r2SCAN+rVV10 run on SiMe3(NEt2) adsorbed on amorphous SiO2 with 2.1 OSiMe3 and 2.1 OH per nm², coverage 0.69 × 10¹⁴ cm⁻², molecular state (remark: one small patch, and a learned potential made the glass; the surface is metastable, as it has a lower form) finished: shortest nonbonded distance from adsorbate H to surface O = 2.58 Å
r2SCAN+rVV10 run on MgCp2 adsorbed on 4H-SiC(0001), with one OH on each top Si atom, coverage 1.02 × 10¹⁴ cm⁻², molecular state (remark: an idealized termination) finished: shortest nonbonded distance from adsorbate H to surface O = 2.42 Å
r2SCAN+rVV10 run on C2H2 adsorbed on hydroxylated α-Al2O3(0001), with 15.3 bridging OH per nm², coverage 0.73 per nm², intact finished: shortest nonbonded distance from adsorbate H to surface O = 2.08 Å, largest change in C-H bond length on adsorption = 0.013 Å, largest change in C-C bond length on adsorption = 0.003 Å